Simulation summary

formula, space group, theory, bulk modulus (Reuss bound) at 300 K calculated with r²SCAN [GPa]
CdAsP, I212121, "r²SCAN, Reuss's bound at 300 K", 44.3
cubic Eu3OSn, "Pm-3m, cubic", "r²SCAN, Reuss's bound at 300 K", 53.4
monoclinic Mg2Pd5, "C2/m, monoclinic", "r²SCAN, Reuss's bound at 300 K", 126.8
hexagonal Ni20P13Zr6, "P-6, hexagonal", "r²SCAN, Reuss's bound at 300 K", 195.4